Calculated properties

DFT-r2SCAN predicts that a Ta_Ti center in half-Heusler TiRhSb in F-43m, no. 216 (1 in every 8 substituted) has an a-axis length of 6.115 Å, a mean dopant-site bond length (CN = 4) of 2.618 Å and an atomic volume change ΔΩ/Ω_0 of 0.496 %.

DFT-PBEsol predicts that BaAg2InSe4 in I-42m, no. 121 (remark: doubtful: the average over energy may be far from the value at the Fermi level itself, and can even change the other way) has an electronic density of states near the Fermi level (within about 0.4 eV) of 0.265 states/eV per atom.

DFT-HSE06 predicts that Pd2NiTe4 in C2/m, no. 12 has an electronic density of states near the Fermi level (within about 0.2 eV) of 0.421 states/eV per atom.

DFT-PBEsol gives a neutral Al interstitial in Hf2AlN in R-3m (28-atom cell) an electronic density of states near the Fermi level (within about 0.4 eV) of 0.423 states/eV per atom.